DFT results

Q: What does r2SCAN give for Mg3Sc3CuGe2 (P-62m)?
A: The energy of formation is -0.56 eV per atom.

Task: estimate the LAK result for Al₂MoO₆ (No. 136) (remark: doubtful: it includes the strain energy of another functional's geometry).
Answer: energy of formation -2.77 eV per atom

Task: estimate the LDA result for CaMgMo₂O₁₂Te₂ (No. 81) (remark: doubtful: it includes the strain energy of another functional's geometry).
Answer: energy of formation -2.27 eV per atom

Q: What does PET-MAD-S 1.6 (machine-learned potential) give for a sheet of SnBiSe (P3m1) (1 layer) (remark: doubtful: it includes the strain energy of another functional's geometry)?
A: The energy of formation is -0.18 eV per atom.

Q: What does SOGGA11 give for In₃Te₄TlZr (No. 2) (remark: doubtful: it includes the strain energy of another functional's geometry)?
A: The energy of formation is -0.51 eV per atom.

Q: What does PET-OMat-S (machine-learned potential) give for MnZn₄Zr (No. 216)?
A: The energy of formation is -0.13 eV per atom.

Q: What does r2SCAN give for Ca₂CuF₈ (No. 12)?
A: The energy of formation is -2.88 eV per atom.

Q: What does PBEsol give for AsMgNi₂ (No. 63)?
A: The energy of formation is -0.35 eV per atom.

Q: What does r2SCAN+SOC give for BaPdTe (No. 109) (remark: doubtful: it includes the strain energy of another functional's geometry)?
A: The energy of formation is -1.34 eV per atom.

Task: estimate the r2SCAN result for WCo2Ni (I4/mmm).
Answer: energy of formation 0.10 eV per atom

Task: estimate the MS-B86bl result for SrMg6Al2 (P4/mmm).
Answer: energy of formation -0.07 eV per atom

Q: What does PET-OMat-S+D3(BJ) (machine-learned potential) give for Hg₄SeTe₄Zn (No. 1)?
A: The energy of formation is -0.16 eV per atom.

Q: What does SCAN give for Al₃GaP₂Sb₂ (No. 6) (remark: doubtful: it includes the strain energy of another functional's geometry)?
A: The energy of formation is -0.35 eV per atom.

Q: What does r2SCAN give for Ca4Ir2Rh2AlGa (C2)?
A: The energy of formation is -0.66 eV per atom.

Task: estimate the rMS-RPBEl result for Ir₂PdY₄ (No. 166) (remark: doubtful: it includes the strain energy of another functional's geometry).
Answer: energy of formation -0.77 eV per atom

Q: What does r2SCAN+rVV10 give for Ag₂Br₆Rh (No. 162) (remark: doubtful: it includes the strain energy of another functional's geometry)?
A: The energy of formation is -0.64 eV per atom.